Q: What does HSE06 ΔSCF on r²SCAN+rVV10 geometries give for a surface Ga atom (bonded to 4 O, and to N of the adsorbate; 1.8 Å below the adsorbate-free surface's top heavy atom) beside intact adsorbed Ti(NMe2)4 on clean amorphous InGaZnO4 (adsorbed at a surface density of 0.86 × 10¹⁴ per cm²) (remark: its lab check passed, but had no case like this; one small patch, and a learned potential made the glass; its calibration, in a metal, may not carry over; at best metastable, as a reacted form is lower)?
A: The core-level Ga 2p3/2 binding energy (from the vacuum level of the adsorbate-free surface, calibrated to one measured line) is 1122.90 eV.